Computed values

Ga3Co7 (C2/m, no. 12), F(i) defect; DFT-r2SCAN; volume that one added F atom takes up 15.3 Å³; change of the cell's net moment with one F atom added 0.45 μB
Co10FeB3 (Fm-3m, no. 225), F(i) defect; DFT-r2SCAN; volume that one added F atom takes up 6.6 Å³; change of the cell's net moment with one F atom added 1.13 μB
ThUCu4Si4 (P4/mmm), interstitial F; DFT-r2SCAN; volume that one added F atom takes up 13.6 Å³; change of the cell's net moment with one F atom added 0.05 μB
CaLu2O4 (Pnma), interstitial F; DFT-r2SCAN; volume that one added F atom takes up 6.0 Å³; change of the cell's net moment with one F atom added 0.00 μB
Ni7CoSi8 (P-1, no. 2), F(i) defect; DFT-r2SCAN; volume that one added F atom takes up 15.4 Å³; change of the cell's net moment with one F atom added 0.00 μB
Ti7SiN8 (Fm-3m, no. 225), F(i) defect; DFT-r2SCAN; volume that one added F atom takes up 20.4 Å³; change of the cell's net moment with one F atom added 0.00 μB
GaCo10B3 (Fm-3m, no. 225), F(i) defect; DFT-r2SCAN; volume that one added F atom takes up 6.1 Å³; change of the cell's net moment with one F atom added 1.48 μB
MgB7 (Imma, no. 74), F(i) defect; DFT-r2SCAN; volume that one added F atom takes up 10.1 Å³; change of the cell's net moment with one F atom added 0.00 μB
Nb4TaC4 (I4/m, no. 87), F(i) defect; DFT-r2SCAN (remark: with one C atom pushed out of its site); volume that one added F atom takes up 7.0 Å³
Y2(CN2)3 (C2/m), interstitial F; DFT-r2SCAN; volume that one added F atom takes up -2.0 Å³; change of the cell's net moment with one F atom added 1 μB
Hf5Si3N (P63/mcm), interstitial F; DFT-r2SCAN (remark: with one N atom pushed out of its site); volume that one added F atom takes up 8.4 Å³
bixbyite In2O3 (Ia-3, no. 206), F(i) defect; DFT-r2SCAN; volume that one added F atom takes up 5.9 Å³; change of the cell's net moment with one F atom added 1 μB